First-principles data

When the (11$\bar{2}$1) face of TiPdGe (#189) is calculated with r²SCAN, the specific surface energy is 1.6 J m-2. When the (331) face of CaGdHg$_{2}$ (#225) is calculated with r²SCAN+rVV10, the specific surface energy is 1.0 J m-2. When the (100) face of A-site-ordered perovskite BiCu$_{3}$Mn$_{4}$O$_{12}$ is calculated with r²SCAN, the specific surface energy is 1.3 J m-2. We ran r²SCAN on the (301) face of MgNiGe (#62) (NSP calculation) and found that its specific surface energy is 1.3 J m-2. When the (100) surface of Cu2ZnSnSe2S2 (Fmm2) is calculated with r²SCAN, the specific surface energy is 0.4 J m-2. We ran r²SCAN+rVV10 on the (001) surface of AcBi3S6 (P21/m) and found that its specific surface energy is 0.5 J m-2. When the (111) surface of ZrPdSn (F-43m) is calculated with r²SCAN, the specific surface energy is 1.7 J m-2. When the (110) face of zircon-type scandium vanadate (#141) is calculated with r²SCAN, the specific surface energy is 0.8 J m-2. When the (111) face of Mn$_{2}$B$_{3}$ (#63) is calculated with r²SCAN, the specific surface energy is 2.0 J m-2. When the (100) surface of YSb3Te6 (P21/m) is calculated with r²SCAN, the specific surface energy is 0.1 J m-2. We ran r²SCAN+rVV10 on the (010) face of P$_{2}$O$_{3}$F$_{4}$ (pyrophosphoryl fluoride) (#54) and found that its specific surface energy is 0.1 J m-2. We ran r²SCAN on the (001) face of L10 FeNi (#123) and found that its specific surface energy is 2.6 J m-2. When the (104) face of SrCoN (#131) is calculated with r²SCAN, the specific surface energy is 1.1 J m-2. We ran r²SCAN on the (10$\bar{1}$3) face of Re$_{2}$C (#194) and found that its specific surface energy is 4.0 J m-2. When the (0001) face of Fe$_{2}$Ni (#164) is calculated with r²SCAN, the specific surface energy is 2.2 J m-2. We ran r²SCAN on the (101) surface of MoGe2 (Pnma) and found that its specific surface energy is 1.8 J m-2. We ran r²SCAN on the (11$\bar{1}$) face of hedenbergite (CaFeSi$_{2}$O$_{6}$) and found that its specific surface energy is 1.1 J m-2. We ran r²SCAN+U on the (013) face of inverse spinel nickel ferrite (#74) and found that its specific surface energy is 1.6 J m-2. When the (001) face of MnAl$_{3}$ (#63) is calculated with r²SCAN, the specific surface energy is 1.3 J m-2. We ran r²SCAN on the (100) surface of LiLa2MoO6 (P21/c) and found that its specific surface energy is 0.9 J m-2. We ran r²SCAN on the (001) face of Ruddlesden-Popper Ba$_{2}$RuO$_{4}$ and found that its specific surface energy is 0.5 J m-2. When the (130) face of V$_{2}$Cr$_{2}$C$_{3}$ (#63) is calculated with r²SCAN, the specific surface energy is 1.9 J m-2. When the (110) face of MnCuAl$_{2}$ (#123) is calculated with r²SCAN, the specific surface energy is 1.5 J m-2. When the (01$\bar{1}$1) face of Sc$_{3}$OsCu$_{2}$ (#164) is calculated with r²SCAN, the specific surface energy is 1.6 J m-2.